HSE06 run on Fe2PdNi6 [C2/m] finished: calculated VBM–CBM gap = 0.00 eV
PBEsol+SOC run on BaReF6 [R-3m] finished: largest on-site spin moment = 2.362 Bohr magnetons, maximum on-site orbital magnetic moment (absolute value) = 0.120 Bohr magnetons